HSE predicts that hexagonal CdP2 (#194) has a ΔE_f of 0.09 eV atom⁻¹.